First-principles data

Crystal & Symmetry & Case & Theory & Result \\
\hline
ScHfAl4 & #216 & - & r²SCAN & lattice constant a 7.484 Å \\
Tl5BiTe4 & - & film with its surfaces parallel to the (110) planes, ≈9-Å-thick layer, indices in the ordered crystal's lattice basis & GGA-PBEsol & lattice constant a 8.007 Å; unit-cell parameter b 10.19 Å; mean nearest-neighbour distance 3.075 Å; distance between the outermost atomic planes 7.974 Å \\
BaIr2In9 & #191 & iron replacing iridium (Fe_{Ir}), on 1 of 4 sublattice sites & r²SCAN & lattice constant a 8.896 Å; lattice constant c 4.295 Å; average distance from the dopant site to its 9 nearest neighbors 2.734 Å; volume change per atom -1.260 % \\
Ge3Si3N8 & P-6 & C substituting for Ge, 1 in 6 & r²SCAN & lattice constant a 7.650 Å; lattice constant c 2.947 Å; average distance from the dopant site to its 4 nearest neighbors 1.532 Å; volume change per atom -5.102 % \\